First-principles data

BLYP gives orthorhombic barium disilicate (remark: of the electrons alone, at long wavelengths) an optical refractive index of 1.63 and a n<sub>max</sub> − n<sub>min</sub> of 0.0273. Measurements on it find a refractive index of 1.617 (sanbornite (β, orthorhombic), at 589 nm, single value for biaxial crystal).
HSEsol predicts that 8H hexagonal perovskite LiBa<sub>4</sub>Ta<sub>3</sub>O<sub>12</sub> (remark: of the electrons alone, at long wavelengths) has an optical refractive index of 2.05 and a n<sub>max</sub> − n<sub>min</sub> of 0.0560.